{"formula": "P63/mcm Zr5Si3(0001) on Fm-3m Cu(100)", "xc": "r2SCAN+rVV10", "work of separation [J/m²]": 3.51, "shortest distance across [Å]": 2.29, "contact potential [eV]": -1.76}
{"formula": "Nb5Te4(110) [I4/m] covered by Al(111) [Fm-3m]", "xc": "r2SCAN+rVV10", "work of separation [J/m²]": 0.953, "shortest distance across [Å]": 2.79, "contact potential [eV]": 0.183}